[PBEsol + Landauer transport] the bcc Mo(110) / 35.6 O atoms per nm² / bcc Mo(110) junction, listed from the bottom up, close-packed rows parallel (remark: the same calculation in r2SCAN missed its lab check on sharp joins of pure metals; an idealized interface; a lower structure may exist): specific resistance of one spin channel alone (spin up) = 17.4 fΩ m², specific resistance of one spin channel alone (spin down) = 16.7 fΩ m²
[PBEsol + Landauer transport] Mn at the Σ5 (210)[001] symmetric tilt grain boundary in fcc Cu, substituting for Cu, 1.17 solute atoms per nm² (remark: the same calculation in r2SCAN missed its lab check on pure metals' clean boundaries; what a magnetic solute adds depends strongly on the functional; may not be converged): specific resistance of one spin channel alone (spin up) = 0.298 fΩ m², specific resistance of one spin channel alone (spin down) = 0.466 fΩ m²
[LDA + Landauer transport] Σ3 (111)[1-10] symmetric tilt grain boundary of CsCl-structured RuAl with substitutional Mn on Ru sites, 6.49 solute atoms per nm² (remark: the same calculation in r2SCAN missed its lab check on pure metals' clean boundaries; the functionals differ widely on the added resistance; what a magnetic solute adds depends strongly on the functional; may not be converged): specific resistance of one spin channel alone (spin up) = 2.00 fΩ m², specific resistance of one spin channel alone (spin down) = 8.17 fΩ m²
[LDA + Landauer transport] fcc Ir Σ9 (221)[1-10] symmetrical tilt grain boundary containing Mn, substituting for Ir, 2.25 solute atoms per nm² (remark: the same calculation in r2SCAN missed its lab check on pure metals' clean boundaries; what a magnetic solute adds depends strongly on the functional; may not be converged): specific resistance of one spin channel alone (spin up) = 1.24 fΩ m², specific resistance of one spin channel alone (spin down) = 1.49 fΩ m²
[PBEsol + Landauer transport] θ-CuAl2 symmetric tilt grain boundary (112)[1-10] with substitutional Mn on Cu sites, 1.21 solute atoms per nm² (remark: the same calculation in r2SCAN missed its lab check on pure metals' clean boundaries; may include another fault beside the boundary; a lower structure may exist; the functionals differ widely on the added resistance; what a magnetic solute adds depends strongly on the functional; the functionals differ on the solute's moment; may not be converged; its magnetic state is unsure): specific resistance of one spin channel alone (spin up) = 1.54 fΩ m², specific resistance of one spin channel alone (spin down) = 1.54 fΩ m²
[r²SCAN + Landauer transport] Mn at the (11-22)[1-100] symmetric tilt grain boundary in hcp Ru, substituting for Ru, 4.23 solute atoms per nm² (remark: this method missed its lab check on pure metals' clean boundaries; the functionals differ widely on the added resistance; what a magnetic solute adds depends strongly on the functional; may not be converged): specific resistance of one spin channel alone (spin up) = 1.12 fΩ m², specific resistance of one spin channel alone (spin down) = 1.21 fΩ m²
[LDA + Landauer transport] fcc Rh(111)/F/fcc Rh(111) junction with 3.6 F atoms per nm², listed from the bottom up, close-packed rows parallel, the two leads aligned (remark: the same calculation in r2SCAN missed its lab check on sharp joins of pure metals; an idealized interface; its magnetic state is unsure): specific resistance of one spin channel alone (spin up) = 0.335 fΩ m², specific resistance of one spin channel alone (spin down) = 0.335 fΩ m²
[r²SCAN + Landauer transport] Σ3 (112)[1-10] symmetric tilt grain boundary of CsCl-structured NiAl with substitutional Mn on Al sites, 1.24 solute atoms per nm² (remark: this method missed its lab check on pure metals' clean boundaries; what a magnetic solute adds depends strongly on the functional; may not be converged): specific resistance of one spin channel alone (spin up) = 0.616 fΩ m², specific resistance of one spin channel alone (spin down) = 0.741 fΩ m²